First-principles data

## CrMn$_2$O$_6$Zn in R3
DFT-r2SCAN results
lattice constant a: 4.989 Å
lattice constant c: 13.56 Å
density: 5.511 g/cm³
mean distance to the nearest neighbour: 1.937 Å
shortest distance from Mn to its first shell of neighbours: 1.921 Å
longest distance from Mn to its first shell of neighbours: 2.028 Å

## Pt8Sn in I4/mmm, +0.8% biaxial strain in the (110) plane
DFT-r2SCAN results
lattice constant a: 8.408 Å
lattice constant c: 4.027 Å
density: 19.60 g/cm³
mean distance to the nearest neighbour: 2.800 Å
shortest distance from Sn to its first shell of neighbours: 2.802 Å
longest distance from Sn to its first shell of neighbours: 2.840 Å

## Rh$_8$V in I4/mmm, at 9 GPa
DFT-r2SCAN results
lattice constant a: 7.968 Å
lattice constant c: 3.742 Å
density: 12.22 g/cm³
mean distance to the nearest neighbour: 2.609 Å
shortest distance from V to its first shell of neighbours: 2.615 Å
longest distance from V to its first shell of neighbours: 2.632 Å

## Fe$_2$OY in Imma, -1% uniaxial strain along [010]
DFT-PBEsol results
lattice constant a: 4.885 Å
lattice constant b: 6.916 Å
lattice constant c: 6.557 Å
density: 6.494 g/cm³
mean distance to the nearest neighbour: 1.992 Å
shortest distance from O to its first shell of neighbours: 1.735 Å